bare Ru(0001) surface, reaction [S]* + HfCl4 → Cl* + [S]HfCl3* at a full inhibitor layer of benzenethiol (bound by PhSH → C6H5* + S* + ½ H2; 1.9 per nm²), A = 1.57 nm² per cell | r²SCAN+rVV10 (remark: an unconfirmed saddle) | Bader partial charge on the reacting Ru atom in the transition-state structure: 0.14 e | Bader partial charge on the reacting S atom in the transition-state structure: -0.74 e | Bader partial charge on the reacting Hf atom in the transition-state structure: 2.21 e | Bader partial charge on the reacting Cl atom in the transition-state structure: -0.54 e